Simulation summary

When tetragonal Al2 Au2 Ni1 Pd1 Ti2 (space group P-4m2, no. 115) is calculated with r²SCAN, the average QTAIM atomic volume of Ti is 9.8 Å^3, the average QTAIM atomic volume of Ni is 16.4 Å^3, the average QTAIM atomic volume of Pd is 20.3 Å^3, the average QTAIM atomic volume of Au is 24.3 Å^3 and the average QTAIM atomic volume of Al is 8.1 Å^3.